Simulation summary

InGaZnO<sub>4</sub> (amorphous, low density, 5.24 g/cm³), O atom (bonded to 1 Ga and 2 Zn at 1.83 to 2.01 Å), melt-quench model no. 5, without defects; r²SCAN (remark: such values missed their lab check; a learned potential made the glass); quadrupole coupling C_Q of ¹⁷O: -4.58 MHz; field-gradient asymmetry η: 0.80